Computed values

MnFeNi2 in P4/mmm, tetragonal
functional: RPBE
formation energy: -0.07 eV per atom

La2ScAl3O9 in Cmmm, orthorhombic
functional: r²SCAN
formation energy: -3.42 eV per atom